DFT results

At the HISS level, the Y6AlTe2 (10-10) surface in P-62m (21.3 Å thick film) shows a work function Φ of 3.0 eV. According to HSE12s, the Sc3Au2Ga4 (001) surface in C2/m (21.9 Å thick film) has a work function Φ of 4.1 eV. At the HSE06 level, the TiTaMoRh (110) surface in F-43m (4.4 Å thick film) shows a work function Φ of 4.4 eV. At the HSE06 level, the (100) surface of FeNi5Ga2 in I4/mmm (3.7 Å film) (remark: doubtful) shows a work function Φ of 4.2 eV.